Calculated properties

the reaction Ti(CH2)(CH3)* → Ti(CH3)* + CH2* on Si/Ti-terminated Ti5Si3(0001) was studied in harmonic transition-state theory on optB88-vdW//rev-vdW-DF2 (remark: the same calculation in rev-vdW-DF2 missed its lab check on barriers; the program warned about an electronic state), where its log10 k_f(200 °C) in s⁻¹ equals 12.3, its log10 k_f(300 °C) in s⁻¹ equals 12.4, its log10 k_f(400 °C) in s⁻¹ equals 12.5 and its 300 °C reverse rate constant per site at unit coverages, log10(k/s⁻¹) equals 9.5.

Si2Cl6* dissociation to 2 SiCl3* on the Si termination of CoSi2(111), precovered with 5.4 Co per nm² (1.12 nm² cell) was studied in harmonic transition-state theory on rev-vdW-DF2 (remark: this method missed its lab check on clean surfaces' barriers; the path may rise further; only an estimate, as no saddle converged; may be too fast, as any rise to the separated fragments isn't counted), where its log10 k_f(200 °C) in s⁻¹ equals 11.4, its log10 k_f(300 °C) in s⁻¹ equals 11.6, its log10 k_f(400 °C) in s⁻¹ equals 11.7 and its log10 γ at 300 °C, γ = reaction probability per gas-surface collision equals 0.0.

Within harmonic transition-state theory on optB88-vdW//rev-vdW-DF2, the reaction MoH2(EtCp)2* + O* → MoH2(cyclo[C(CHCH3)CHCHCHCH])(EtCp)* + OH* on Mo(110) precovered with 9.1 O per nm² (1.75 nm² cell) (remark: the same calculation in rev-vdW-DF2 missed its lab check on clean surfaces' barriers; an adsorbate's ring lies on the surface, and has nearly left its metal; a lower minimum lies just before the saddle; may be too fast, as any rise to the separated fragments isn't counted) is found to have a log10 of the site-normalized forward rate constant in s⁻¹ at unit coverages, 200 °C of -1.6, a log10 of the site-normalized forward rate constant in s⁻¹ at unit coverages, 300 °C of 0.6 and a log10 of the site-normalized forward rate constant in s⁻¹ at unit coverages, 400 °C of 2.2.

Si3H8(ads) → SiH3SiH2SiH2(ads) + H(ads) on Si-terminated TaSi2(10-12), CH3O-precovered at 7.9 nm⁻² (1.53 nm² cell) was studied in harmonic transition-state theory on optB88-vdW//rev-vdW-DF2 (remark: the same calculation in rev-vdW-DF2 missed its lab check on clean surfaces' barriers; the surface itself rearranges; the layer rearranges into a lower form than its reference; an adsorbed state may be short-lived; it may split as it lands; the layer has a lower arrangement that the search missed; counts from the reactant's rearranged layer; the top may be too high, as its layer is in a higher form than the reactant's; the search may have missed a lower arrangement of the layer; may include a further rebuilding of the surface; getting through the layer probably has a higher barrier), where its log10 k_f(200 °C) in s⁻¹ equals -3.6, its log10 k_f(300 °C) in s⁻¹ equals -1.1 and its log10 k_f(400 °C) in s⁻¹ equals 0.6.

Within harmonic transition-state theory on RPBE//rev-vdW-DF2, HCOOH* → COOH* + H* on Ir(111) with 2.5 nm⁻² of preadsorbed N,N'-dimethylacetamidinate (1.61 nm² cell, Me-amd: N,N'-dimethylacetamidinate) is found to have a log10 k_f(200 °C) in s⁻¹ of 1.8, a log10 k_f(300 °C) in s⁻¹ of 3.4, a log10 k_f(400 °C) in s⁻¹ of 4.6 and a 300 °C reverse rate constant per site at unit coverages, log10(k/s⁻¹) of 5.2.

PF* dissociation to F* and P* on the Al-terminated NiAl(100) surface was studied in harmonic transition-state theory on rev-vdW-DF2 (remark: this method missed its lab check on barriers; no saddle, as the path falls straight to the products), where its log10 k_f(200 °C) in s⁻¹ equals 10.9, its log10 k_f(300 °C) in s⁻¹ equals 11.1, its log10 k_f(400 °C) in s⁻¹ equals 11.3 and its 300 °C reverse rate constant per site at unit coverages, log10(k/s⁻¹) equals -5.5.

the reaction C2H2* → 2 CH* on Sc/Si-terminated ScSi(010) (axes c < a < b) was studied in harmonic transition-state theory on RPBE//rev-vdW-DF2, where its log10 k_f(200 °C) in s⁻¹ equals 0.3, its log10 k_f(300 °C) in s⁻¹ equals 2.7, its log10 k_f(400 °C) in s⁻¹ equals 4.4, its 300 °C reverse rate constant per site at unit coverages, log10(k/s⁻¹) equals 2.6 and its log10 γ at 300 °C, γ = reaction probability per gas-surface collision equals -2.5.

the dissociation of SiF4* into SiF3* and F* on the Si-terminated HfSi(210) surface (lattice parameters b < c < a) was studied in harmonic transition-state theory on RPBE//rev-vdW-DF2 (remark: DFT didn't follow the whole path), where its log10 k_f(200 °C) in s⁻¹ equals 8.3, its log10 k_f(300 °C) in s⁻¹ equals 9.0, its log10 k_f(400 °C) in s⁻¹ equals 9.4, its 300 °C reverse rate constant per site at unit coverages, log10(k/s⁻¹) equals 2.6 and its log10 γ at 300 °C, γ = reaction probability per gas-surface collision equals -7.2.